Relaxed structures from a DFT study of a free-standing (101) film of 6 cation layers cut from tetragonal (P42/nmc) Hf0.5Zr0.5O2; indexed on a 3.6 × 3.6 × 5.2 Å cell, Hf and Zr in alternate planes, bare, doped with 2 Sc for Hf and 1 O vacancy per 45 Å² cell

They can include metastable forms, forms that only their symmetry keeps from distorting, and reference structures, such as a clean host or a free molecule. Many lattices were held, and may come from another functional. Learned potentials proposed many of the starting structures, and made any amorphous part.

A film (10 Hf, 47 O, 2 Sc and 12 Zr atoms), relaxed in r2SCAN+rVV10:
71
Lattice="7.1594 0 0 3.5797 6.2971 0 0 0 30.4" pbc="T T F"
O 3.544 0.278 6.991
O 7.131 0.278 6.993
O 5.354 3.771 7.182
O 8.935 3.772 7.183
Hf 3.563 4.691 7.819
Hf 7.143 4.692 7.82
Zr 1.789 1.451 7.901
Zr 5.37 1.457 7.901
O 3.57 2.36 8.485
O 7.148 2.363 8.483
O 5.347 5.871 8.729
O 8.923 5.874 8.725
O 3.557 4.481 9.882
O 7.141 4.48 9.885
O 1.777 1.714 10.132
O 5.359 1.713 10.134
Hf 3.569 2.597 10.724
Hf 7.149 2.597 10.727
Zr 5.354 5.715 10.784
Zr 8.933 5.717 10.781
O 3.563 0.304 11.364
O 7.144 0.3 11.366
O 5.35 3.817 11.617
O 8.932 3.815 11.615
O 3.563 2.403 12.807
O 7.147 2.4 12.807
O 5.355 5.967 13.119
O 8.93 5.964 13.106
Hf 3.566 0.54 13.688
Hf 7.139 0.534 13.693
Zr 5.348 3.672 13.703
Zr 8.932 3.669 13.69
O 3.555 4.533 14.291
O 7.145 4.523 14.302
O 1.779 1.794 14.576
O 5.356 1.788 14.561
O 3.604 0.348 15.745
O 7.122 0.355 15.748
O 5.345 3.925 16.037
O 8.931 3.935 16.08
Zr 5.348 1.623 16.628
Zr 1.765 1.678 16.645
Hf 7.128 4.783 16.624
Hf 3.563 4.785 16.655
O 3.574 2.478 17.251
O 7.118 2.504 17.254
O 5.358 6.048 17.43
O 8.963 6.078 17.57
O 3.654 4.599 18.705
O 7.1 4.644 18.697
O 1.748 1.854 18.977
O 5.362 1.894 19.195
Zr 5.347 5.88 19.456
Hf 3.508 2.735 19.708
Hf 7.173 2.796 19.655
Zr 8.904 5.943 19.669
O 3.454 0.455 20.292
O 8.944 3.982 20.329
O 7.25 0.393 20.371
O 5.395 4.164 20.611
O 3.51 2.639 21.726
O 7.229 2.639 21.682
O 8.897 6 21.82
Sc 8.916 4.033 22.354
Sc 3.653 0.702 22.559
Zr 7.058 0.696 22.555
Zr 5.379 3.722 22.622
O 1.759 0.978 23.117
O 7.004 4.83 23.111
O 3.713 4.889 23.078
O 5.433 1.777 23.409

A film (10 Hf, 47 O, 2 Sc and 12 Zr atoms), relaxed in r2SCAN+rVV10:
71
Lattice="7.1594 0 0 3.5797 6.2971 0 0 0 30.4" pbc="T T F"
O 3.572 0.251 6.991
O 7.155 0.251 6.992
O 5.37 3.745 7.181
O 8.949 3.743 7.183
Hf 3.58 4.664 7.819
Hf 7.159 4.664 7.819
Zr 1.795 1.427 7.901
Zr 5.375 1.426 7.9
O 3.583 2.335 8.483
O 7.159 2.335 8.483
O 5.366 5.844 8.727
O 8.945 5.846 8.726
O 3.576 4.454 9.883
O 7.16 4.454 9.884
O 1.791 1.688 10.129
O 5.371 1.685 10.134
Hf 3.582 2.57 10.724
Hf 7.161 2.57 10.724
Zr 5.37 5.687 10.781
Zr 8.95 5.69 10.783
O 3.577 0.276 11.365
O 7.163 0.276 11.365
O 5.368 3.791 11.615
O 8.948 3.787 11.615
O 3.581 2.376 12.807
O 7.157 2.377 12.807
O 5.37 5.934 13.119
O 8.95 5.941 13.105
Hf 3.581 0.512 13.69
Hf 7.16 0.512 13.69
Zr 5.37 3.647 13.701
Zr 8.949 3.636 13.691
O 3.571 4.502 14.3
O 7.168 4.502 14.3
O 1.788 1.768 14.572
O 5.369 1.757 14.56
O 3.586 0.328 15.746
O 7.152 0.328 15.746
O 5.37 3.902 16.025
O 8.949 3.89 16.078
Zr 5.37 1.603 16.62
Hf 3.582 4.755 16.628
Hf 7.157 4.755 16.629
Zr 1.79 1.643 16.661
O 3.61 2.47 17.254
O 7.129 2.47 17.254
O 5.369 5.994 17.444
O 8.948 6.045 17.52
O 3.58 4.606 18.704
O 7.159 4.606 18.705
O 1.79 1.83 18.955
O 5.37 1.796 19.197
Zr 5.369 5.817 19.465
Zr 8.949 5.858 19.61
Hf 3.551 2.728 19.696
Hf 7.188 2.728 19.696
O 8.95 3.915 20.35
O 3.436 0.384 20.362
O 7.303 0.384 20.362
O 5.368 4.065 20.533
O 3.525 2.596 21.721
O 7.215 2.596 21.721
O 8.949 5.968 21.737
Sc 8.949 4.006 22.356
Zr 3.678 0.629 22.564
Zr 7.061 0.629 22.563
Sc 5.369 3.655 22.558
O 3.7 4.879 23.038
O 7.038 4.879 23.038
O 1.79 0.983 23.166
O 5.369 1.606 23.409

A film (10 Hf, 47 O, 2 Sc and 12 Zr atoms), relaxed in r2SCAN+rVV10:
71
Lattice="7.1594 0 0 3.5797 6.2971 0 0 0 30.7" pbc="T T F"
O 7.665 6.045 7.018
O 7.175 0.32 7.097
O 5.163 3.566 7.234
O 8.957 3.544 7.635
Zr 5.236 1.158 7.876
Hf 6.925 4.43 7.981
Hf 3.572 4.686 8.026
Zr 1.473 1.49 8.201
O 5.373 5.759 8.697
O 3.519 1.697 8.819
O 6.865 2.375 8.764
O 9.412 5.956 9.157
O 4.011 4.048 9.925
O 7.18 4.595 9.992
O 1.487 1.507 10.303
O 5.336 1.638 10.937
Hf 3.354 2.378 10.931
Zr 5.25 5.59 10.868
Hf 7.046 2.717 11.03
Zr 8.726 5.796 11.123
O 8.941 3.758 11.622
O 3.29 0.345 11.679
O 3.546 5.963 11.823
O 5.843 4.035 12.096
O 7.604 2.051 12.904
O 3.6 2.598 12.968
O 8.669 5.823 13.299
Zr 8.85 3.605 13.82
Hf 6.938 0.397 13.931
O 5.358 5.959 13.905
Hf 3.496 0.727 14.018
Zr 5.159 3.815 14.09
O 5.376 1.788 14.608
O 3.314 4.65 14.65
O 7.14 3.985 14.786
O 2.28 2.058 15.079
O 4.041 0.076 15.892
O 7.193 0.611 15.95
O 5.108 3.848 16.272
Zr 5.285 1.632 16.807
O 8.946 3.989 16.868
Hf 6.957 4.705 16.895
Hf 3.506 5.039 16.995
Zr 1.618 1.858 17.072
O 6.916 2.667 17.626
O 5.402 6.107 17.563
O 3.585 2.013 17.78
O 5.883 0.085 18.059
O 4.002 4.42 18.881
O 7.2 4.91 18.94
O 1.565 1.9 19.271
Zr 5.309 5.96 19.708
O 5.386 2.003 19.876
Hf 3.412 2.723 19.98
Hf 7.107 3.074 19.998
Zr 8.82 6.153 20.055
O 9.026 4.116 20.545
O 3.36 0.61 20.622
O 7.28 0.236 20.768
O 5.687 4.409 20.991
O 7.378 2.696 21.965
O 3.53 2.78 22.023
O 8.854 6.089 22.153
Sc 8.991 4.106 22.635
Zr 7.113 0.758 22.855
Sc 3.672 0.852 22.898
Zr 5.461 3.847 22.961
O 3.756 4.982 23.394
O 1.795 1.056 23.484
O 7.072 4.865 23.511
O 5.487 1.883 23.682

A film (10 Hf, 47 O, 2 Sc and 12 Zr atoms), relaxed in r2SCAN+rVV10:
71
Lattice="7.1594 0 0 3.5797 6.2971 0 0 0 30.3" pbc="T T F"
O 3.578 0.258 6.995
O 7.157 0.258 6.997
O 5.35 3.751 7.189
O 8.932 3.753 7.186
Hf 3.563 4.672 7.822
Hf 7.144 4.672 7.826
Zr 1.756 1.433 7.905
Zr 5.336 1.435 7.908
O 3.554 2.341 8.492
O 7.137 2.344 8.485
O 5.362 5.853 8.731
O 8.937 5.853 8.733
O 3.568 4.464 9.886
O 7.146 4.461 9.891
O 1.764 1.693 10.138
O 5.348 1.697 10.135
Hf 3.554 2.581 10.728
Hf 7.136 2.578 10.731
Zr 5.347 5.697 10.786
Zr 8.931 5.693 10.788
O 3.56 0.288 11.365
O 7.137 0.283 11.374
O 5.351 3.796 11.618
O 8.941 3.797 11.622
O 3.568 2.385 12.815
O 7.143 2.387 12.809
O 5.353 5.944 13.106
O 8.924 5.946 13.121
Hf 3.555 0.522 13.676
Hf 7.142 0.518 13.7
Zr 5.347 3.647 13.694
Zr 8.927 3.651 13.715
O 3.565 4.516 14.289
O 7.13 4.512 14.316
O 1.761 1.765 14.562
O 5.373 1.769 14.575
O 3.533 0.361 15.732
O 7.188 0.325 15.759
O 8.93 3.892 16.036
O 5.344 3.893 16.082
Zr 1.778 1.574 16.632
Zr 5.335 1.658 16.65
Hf 7.138 4.788 16.616
Hf 3.548 4.757 16.655
O 7.161 2.446 17.285
O 3.536 2.479 17.283
O 8.902 6.025 17.391
O 5.409 6.026 17.553
O 7.278 4.577 18.677
O 3.468 4.661 18.703
O 5.362 1.756 18.976
O 1.753 1.79 19.251
Zr 8.921 5.843 19.424
Zr 7.111 2.728 19.576
Sc 3.593 2.765 19.577
Sc 5.314 5.938 19.607
O 5.367 3.954 20.309
O 3.72 0.292 20.484
O 6.961 0.338 20.49
O 8.899 4.099 20.647
O 3.69 2.616 21.788
O 6.993 2.605 21.771
O 5.332 5.902 21.876
Zr 5.333 3.923 22.271
Hf 3.484 0.635 22.463
Hf 7.197 0.629 22.493
Zr 8.926 3.666 22.567
O 3.398 4.843 23.107
O 7.278 4.832 23.096
O 5.338 0.908 23.186
O 1.752 1.669 23.305

A film (10 Hf, 47 O, 2 Sc and 12 Zr atoms), relaxed in r2SCAN+rVV10:
71
Lattice="7.1594 0 0 3.5797 6.2971 0 0 0 30.6" pbc="T T F"
O 4.102 6.033 7.01
O 3.615 0.306 7.093
O 8.762 3.555 7.226
O 5.395 3.532 7.629
Zr 1.675 1.143 7.87
Hf 3.364 4.417 7.973
Hf 7.172 4.672 8.022
Zr 5.072 1.477 8.196
O 8.972 5.746 8.693
O 7.118 1.686 8.812
O 3.303 2.362 8.758
O 5.848 5.941 9.149
O 7.611 4.035 9.92
O 3.618 4.582 9.986
O 5.086 1.493 10.298
O 1.776 1.624 10.932
Hf 6.953 2.365 10.927
Zr 8.851 5.575 10.865
Hf 3.485 2.705 11.021
Zr 5.162 5.781 11.116
O 5.38 3.745 11.614
O 6.889 0.333 11.672
O 7.142 5.95 11.814
O 2.285 4.02 12.092
O 4.05 2.038 12.894
O 7.198 2.588 12.964
O 5.106 5.806 13.291
Zr 5.288 3.591 13.815
Hf 3.375 0.386 13.907
O 8.953 5.946 13.891
Hf 7.092 0.712 14.016
Zr 8.762 3.804 14.092
O 1.816 1.771 14.591
O 6.91 4.644 14.655
O 3.581 3.966 14.78
O 5.888 2.048 15.077
O 0.48 0.057 15.885
O 3.638 0.616 15.925
O 8.707 3.831 16.271
Zr 1.739 1.608 16.786
O 5.389 3.969 16.873
Hf 3.4 4.687 16.92
Hf 7.095 5.048 16.95
Zr 5.207 1.846 17.07
O 8.992 6.092 17.533
O 3.357 2.645 17.618
O 7.2 2.001 17.78
O 2.321 0.072 18.027
O 7.588 4.43 18.854
O 3.6 4.906 18.953
O 5.2 1.84 19.257
Zr 8.933 5.932 19.67
O 1.797 1.926 19.939
Zr 7.066 2.71 19.875
Sc 3.535 3.01 19.943
Sc 5.284 6.13 19.97
O 5.475 4.082 20.567
O 3.782 0.223 20.819
O 6.915 0.523 20.775
O 9.151 4.324 20.998
O 3.803 2.706 22.079
O 7.053 2.743 22.086
O 5.336 6.028 22.153
Zr 5.408 4.05 22.555
Hf 3.541 0.727 22.747
Hf 7.235 0.765 22.799
Zr 9.008 3.798 22.88
O 3.476 4.946 23.442
O 7.318 4.946 23.392
O 5.387 0.994 23.503
O 1.817 1.787 23.59

A film (10 Hf, 47 O, 2 Sc and 12 Zr atoms), relaxed in r2SCAN+rVV10:
71
Lattice="7.1594 0 0 3.5797 6.2971 0 0 0 30.4" pbc="T T F"
O 3.58 0.329 6.996
O 7.164 0.329 6.997
O 5.367 3.823 7.182
O 8.948 3.822 7.188
Hf 3.58 4.741 7.821
Hf 7.157 4.742 7.822
Zr 1.785 1.503 7.909
Zr 5.365 1.504 7.904
O 3.578 2.414 8.487
O 7.154 2.417 8.485
O 5.372 5.92 8.732
O 8.949 5.921 8.728
O 3.587 4.535 9.888
O 7.153 4.534 9.89
O 1.785 1.762 10.13
O 5.367 1.762 10.137
Hf 3.575 2.649 10.729
Hf 7.157 2.649 10.729
Zr 5.367 5.748 10.788
Zr 8.947 5.769 10.783
O 3.575 0.357 11.37
O 7.16 0.356 11.373
O 5.366 3.856 11.64
O 8.951 3.865 11.598
O 3.525 2.465 12.81
O 7.209 2.468 12.807
O 5.369 5.993 13.133
O 8.947 5.967 13.087
Hf 3.588 0.588 13.671
Hf 7.15 0.589 13.673
Zr 8.948 3.703 13.669
Zr 5.369 3.749 13.757
O 5.369 1.786 14.419
O 3.551 4.581 14.358
O 7.186 4.58 14.36
O 1.781 1.837 14.591
O 3.617 0.48 15.732
O 7.114 0.476 15.735
O 5.368 3.767 16.041
O 8.948 3.786 16.364
Zr 5.366 1.63 16.48
Sc 3.611 4.854 16.598
Sc 7.126 4.859 16.598
Zr 1.785 1.663 16.653
O 5.369 5.986 17.332
O 3.731 2.254 17.626
O 7.002 2.252 17.626
O 8.941 6.145 17.62
O 3.695 4.636 18.86
O 7.037 4.634 18.861
O 1.786 1.567 19.079
Zr 5.366 5.799 19.375
Zr 8.945 5.678 19.543
Hf 3.473 2.652 19.641
Hf 7.259 2.652 19.642
O 3.841 0.611 20.204
O 6.888 0.611 20.206
O 8.947 3.743 20.284
O 5.365 3.165 20.365
O 5.366 5.744 21.431
O 3.304 2.482 21.809
O 7.429 2.483 21.807
O 8.943 5.678 21.857
Hf 3.471 0.447 22.381
Hf 7.252 0.45 22.383
Zr 5.365 3.483 22.467
Zr 8.945 3.79 22.494
O 5.369 1.546 23.12
O 3.708 4.627 23.165
O 7.022 4.626 23.168
O 1.784 1.004 23.404

A film (10 Hf, 47 O, 2 Sc and 12 Zr atoms), relaxed in r2SCAN+rVV10:
71
Lattice="7.1594 0 0 3.5797 6.2971 0 0 0 30.4" pbc="T T F"
O 3.555 0.336 6.999
O 7.153 0.333 7.01
O 5.377 3.825 7.191
O 8.96 3.834 7.196
Hf 3.588 4.744 7.831
Hf 7.165 4.749 7.832
Zr 1.823 1.497 7.916
Zr 5.399 1.52 7.911
O 3.597 2.418 8.5
O 7.176 2.425 8.487
O 5.373 5.923 8.747
O 8.934 5.933 8.734
O 3.588 4.545 9.893
O 7.147 4.537 9.901
O 1.802 1.763 10.139
O 5.39 1.772 10.144
Hf 3.594 2.656 10.745
Hf 7.18 2.655 10.72
Zr 5.383 5.758 10.811
Zr 8.965 5.783 10.786
O 3.596 0.359 11.373
O 7.173 0.365 11.395
O 8.963 3.87 11.588
O 5.344 3.867 11.66
O 3.51 2.449 12.825
O 7.207 2.496 12.798
O 8.969 5.963 13.104
O 5.384 6.016 13.166
Zr 8.953 3.711 13.646
Hf 3.625 0.584 13.713
Hf 7.162 0.63 13.686
Zr 5.4 3.728 13.777
O 5.401 1.795 14.448
O 3.556 4.535 14.391
O 7.209 4.586 14.377
O 1.717 1.886 14.625
O 7.14 0.409 15.741
O 3.579 0.5 15.751
O 5.376 3.841 16.05
O 8.974 3.84 16.387
Sc 5.38 1.629 16.509
Zr 3.633 4.837 16.609
Sc 7.136 4.899 16.608
Zr 1.806 1.685 16.672
O 5.366 6.01 17.37
O 7.049 2.283 17.604
O 3.718 2.351 17.594
O 8.977 6.153 17.624
O 3.725 4.67 18.856
O 7.055 4.669 18.866
O 1.816 1.584 19.093
Zr 5.41 5.837 19.416
Zr 8.964 5.71 19.543
Hf 3.5 2.676 19.626
Hf 7.276 2.675 19.607
O 3.854 0.634 20.207
O 6.916 0.634 20.213
O 8.973 3.768 20.265
O 5.388 3.192 20.354
O 5.388 5.757 21.455
O 3.33 2.51 21.804
O 7.445 2.516 21.8
O 8.96 5.702 21.859
Hf 3.499 0.483 22.396
Hf 7.262 0.488 22.387
Zr 5.389 3.523 22.463
Zr 8.965 3.809 22.487
O 5.391 1.572 23.119
O 3.728 4.654 23.166
O 7.044 4.653 23.177
O 1.804 1.048 23.401

A film (10 Hf, 47 O, 2 Sc and 12 Zr atoms), relaxed in r2SCAN+rVV10:
71
Lattice="7.1594 0 0 3.5797 6.2971 0 0 0 30.6" pbc="T T F"
O 5.667 4.555 6.983
O 7.251 0.671 7.063
O 9.1 3.638 7.205
O 3.618 0.609 7.568
Hf 7.432 4.705 7.94
Hf 3.895 4.844 7.875
Zr 1.764 1.64 7.971
Zr 5.519 1.37 8.146
O 7.076 2.692 8.634
O 9.231 5.694 8.725
O 4.277 3.048 8.753
O 4.897 6.118 9.124
O 2.028 2.331 9.898
O 7.159 4.816 9.954
O 5.505 1.401 10.246
Hf 7.284 2.648 10.806
Hf 3.825 2.571 10.874
O 3.453 4.651 10.86
Zr 8.859 5.661 10.993
Zr 5.352 5.595 11.09
O 3.404 0.532 11.538
O 5.587 3.538 11.636
O 0.608 0.956 11.772
O 8.297 3.934 12.062
O 5.508 0.168 12.872
O 3.483 2.665 12.925
O 5.359 5.561 13.25
Hf 3.578 0.508 13.709
Hf 7.296 0.455 13.925
O 6.917 2.532 13.908
Zr 5.126 3.496 13.986
Zr 8.825 3.474 14.064
O 3.284 4.745 14.449
O 1.943 1.449 14.625
O 7.466 5.087 14.758
O 4.649 1.62 14.988
O 7.133 0.496 16.015
O 5.233 3.946 15.971
O 8.981 3.595 16.18
Zr 3.44 4.825 16.712
Zr 7.111 4.67 16.843
Sc 5.354 1.617 16.929
Sc 1.633 1.635 16.972
O 8.682 5.911 17.38
O 7.012 2.723 17.464
O 5.651 5.959 17.482
O 3.574 2.414 17.619
O 3.515 4.878 18.737
O 5.544 1.495 19.146
O 1.511 1.562 19.05
O 7.189 4.677 19.108
Hf 3.565 2.616 19.671
Hf 7.114 2.712 19.69
Zr 5.352 5.8 19.721
Zr 8.945 5.779 19.748
O 3.5 0.658 20.336
O 5.18 3.727 20.336
O 9.101 3.647 20.437
O 7.181 0.157 20.703
O 7.085 2.585 21.703
O 8.62 5.641 21.841
O 5.693 5.604 21.906
O 3.645 2.579 21.963
Hf 3.586 0.67 22.519
Zr 8.873 3.647 22.603
Zr 5.457 3.673 22.584
Hf 7.133 0.446 22.695
O 1.705 1.464 23.292
O 3.533 4.772 23.297
O 5.433 1.379 23.384
O 7.186 4.194 23.617

A film (10 Hf, 47 O, 2 Sc and 12 Zr atoms), relaxed in r2SCAN+rVV10:
71
Lattice="7.1594 0 0 3.5797 6.2971 0 0 0 30.8" pbc="T T F"
O 6.726 0.291 7.014
O 5.533 4.422 7.193
O 9.013 3.664 7.318
O 3.549 0.441 7.693
Hf 3.734 4.903 7.944
Hf 7.302 4.621 8.058
Zr 5.431 1.215 8.268
Zr 2.054 1.831 8.306
O 7.078 2.52 8.69
O 3.928 2.822 8.747
O 9.108 5.579 9.033
O 4.752 6.199 9.225
O 6.97 4.712 10.072
O 1.942 2.346 10.218
O 5.372 1.399 10.4
Hf 7.118 2.577 10.869
O 3.363 4.612 11.078
Zr 8.662 5.553 11.144
Hf 3.776 2.555 11.183
Zr 5.206 5.613 11.224
O 3.325 0.516 11.612
O 5.535 3.555 11.816
O 7.445 0.894 11.947
O 8.172 3.762 12.18
O 3.562 2.593 13.213
O 8.85 6.028 13.173
O 5.372 5.711 13.362
Zr 3.432 0.57 13.941
Hf 7.107 0.473 14.036
Zr 8.911 3.764 14.147
Sc 5.236 3.746 14.209
O 1.476 1.775 14.427
O 3.428 4.812 14.636
O 5.687 1.776 14.676
O 7.173 4.603 14.783
O 3.459 0.816 15.89
O 7.294 0.448 16.222
O 5.098 3.71 16.227
O 9.164 3.572 16.302
Zr 5.37 1.614 16.92
Hf 3.547 4.824 16.946
Zr 1.788 1.588 17.032
Sc 7.14 4.69 16.954
O 7.083 2.692 17.516
O 8.79 5.881 17.471
O 5.541 5.774 17.726
O 3.661 2.328 17.888
O 3.473 4.734 18.967
O 1.566 1.544 19.105
O 5.642 1.443 19.237
O 7.299 4.653 19.25
Hf 7.185 2.696 19.818
Hf 3.624 2.636 19.905
Zr 5.426 5.755 19.864
Zr 8.998 5.753 19.876
O 3.523 0.641 20.497
O 5.28 3.707 20.467
O 9.113 3.537 20.665
O 0.124 0.136 20.831
O 7.087 2.524 21.848
O 8.71 5.63 21.963
O 3.779 2.544 22.123
O 5.762 5.556 22.114
Hf 3.675 0.626 22.674
Hf 7.189 0.408 22.828
Zr 5.557 3.638 22.757
Zr 8.959 3.599 22.792
O 1.777 1.461 23.412
O 3.567 4.732 23.453
O 5.501 1.3 23.585
O 7.289 4.153 23.786

A film (10 Hf, 47 O, 2 Sc and 12 Zr atoms), relaxed in r2SCAN+rVV10:
71
Lattice="7.1594 0 0 3.5797 6.2971 0 0 0 30.7" pbc="T T F"
O 4.15 6.182 7.013
O 3.645 0.455 7.091
O 8.798 3.702 7.223
O 5.434 3.682 7.63
Zr 1.717 1.288 7.878
Hf 3.399 4.567 7.968
Hf 7.211 4.816 8.025
Zr 5.108 1.626 8.188
O 9.01 5.898 8.676
O 7.15 1.837 8.808
O 3.343 2.517 8.752
O 5.902 6.088 9.165
O 7.68 4.176 9.921
O 3.644 4.743 9.978
O 5.109 1.624 10.29
Zr 8.894 5.728 10.85
O 1.816 1.775 10.92
Hf 6.99 2.505 10.92
Hf 3.519 2.857 11
Zr 5.2 5.948 11.134
O 5.42 3.885 11.546
O 6.923 0.488 11.656
O 7.199 6.076 11.85
O 9.527 4.189 12.111
O 4.065 2.189 12.881
O 7.247 2.783 12.95
O 5.165 5.932 13.294
Zr 5.338 3.744 13.71
Hf 3.437 0.491 13.93
Sc 7.122 0.884 13.968
O 8.974 6.057 14.001
Zr 8.827 3.928 14.077
O 1.927 1.869 14.54
O 6.947 4.688 14.714
O 3.717 4.264 14.841
O 5.721 2.242 15.03
O 7.377 0.514 16.035
O 3.538 0.595 16.081
O 8.856 3.726 16.262
Zr 1.815 1.689 16.706
Hf 3.515 4.827 16.834
Zr 5.417 1.55 16.889
Sc 7.253 4.889 16.917
O 3.911 2.864 17.396
O 5.344 5.391 17.532
O 9.044 5.895 17.499
O 7.036 2.618 17.636
O 2.141 1.466 18.734
O 7.307 4.804 18.997
O 3.431 4.713 19.114
O 5.214 1.49 19.18
Hf 3.558 2.698 19.675
Hf 7.075 2.72 19.725
Zr 5.387 5.767 19.7
Zr 8.917 5.79 19.786
O 7.352 0.731 20.345
O 5.425 3.746 20.313
O 8.847 3.433 20.491
O 3.465 0.314 20.707
O 3.682 2.616 21.732
O 9.28 5.621 21.796
O 6.97 2.628 21.967
O 5.041 5.604 21.983
Hf 7.117 0.699 22.489
Zr 8.993 3.634 22.646
Zr 5.2 3.689 22.635
Hf 3.547 0.467 22.71
O 1.812 1.517 23.284
O 7.237 4.804 23.31
O 5.279 1.32 23.406
O 3.484 4.175 23.687
